{"compound": "YIn", "space_group": "Cmcm", "method": "optB88-vdW", "theoretical bandgap energy [eV]": 0.0}
{"compound": "In3GaP2Sb2", "space_group": "C2/m", "system": "constrained to the In3GaAs2Sb2 lattice", "method": "r2SCAN+SOC", "near-Fermi-level density of states (DOS, window half-width ≈ 0.2 eV) [states/eV per atom]": 0.448}
{"compound": "K2Li2ZrTe4", "space_group": "C222", "method": "PBEsol", "remark": "without LO-TO splitting", "ω_max(Γ) [cm-1]": 380}
{"compound": "Ta3Nb3Pt2", "space_group": "Pmm2", "method": "SOGGA", "near-Fermi-level density of states (DOS, window half-width ≈ 0.2 eV) [states/eV per atom]": 1.168}